When an interstitial O2 molecule in amorphous InGaZnO4 (cooled at 270 K/ps) (at a site beside a void where it rests at charge 0 as a triplet O2 molecule, with O bonded to In at 2.57 Å, and O bonded to no metal, Fermi level at the conduction band minimum, against O2 gas) is calculated with HISS (remark: a learned potential made the glass; not checked against measurements, and a related check on crystals missed; without dispersion; one site in one model), the E_form, charge state 0 is 0.50 eV, the E_form, charge state -1 is -0.68 eV and the E_form, charge state -2 is -1.23 eV.

We ran RPBE//rev-vdW-DF2 on CH3NCH/HfSi(210) (Si termination, lattice parameters b < c < a) (remark: the same calculation in rev-vdW-DF2 missed its lab check) and found that its E_f [CH4(g)/NH3(g)/H2(g) reference] is 2.93 eV.

We ran rev-vdW-DF2 on adsorbed CH3CHCH on Mo(110) (remark: this method missed its lab check; some starts fell apart, so it may be short-lived) and found that its ΔEf [CH4(g)/H2(g) reference] is 1.29 eV.

We ran r2SCAN+rVV10//rev-vdW-DF2 on cyclo[C(C(C)(CH2))CCC(CH2)CHCH] adsorbed on Ru(10-15) (remark: the same calculation in rev-vdW-DF2 missed its lab check) and found that its ΔEf [CH4(g)/H2(g) reference] is 9.18 eV.